Task: estimate the r²SCAN ΔSCF result for an O atom (neighbours Ga at 1.79 Å (which has 4 O), Ga at 1.79 Å (4 O); 2.98 Å from the defect) at an O vacancy (charge +2; the missing O was bonded to 2 In and 2 Zn; nearest metals Zn at 2.3 Å, Zn at 3.1 Å, In at 3.1 Å and In at 3.2 Å) in a-InGaZnO4 at a low density of 5.24 g/cm³ (remark: not checked against measurements; a learned potential made the glass; without the cell's charged background, about 0.2 eV higher per unit of positive charge).
Answer: O 1s BE shift vs. mean O BE of the defect-free film -0.54 eV